Simulation summary

formula & symmetry & functional & largest spin magnetic moment in an atom-centered sphere [μ_B] \\
\hline
CaMnSn & P4/nmm, #129 & r2SCAN meta-GGA & 4.13 \\